First-principles data

With MGGAC, we obtain for CeNi (Cmcm) a density of electronic states g(E) within roughly 0.2 eV on either side of the Fermi level of 2.010 states/eV per atom and a mean Fermi speed of 1.716 10⁵ m/s.

Calculations on brookite (TiO2) ([001]–[010] shear strain: +3.38%) with r2SCAN yield an average nearest-neighbor distance ⟨d_NN⟩ of 1.887 Å, a smallest first-neighbour distance of titanium of 1.869 Å and a longest Ti–X distance (X = first-shell neighbor) of 2.105 Å.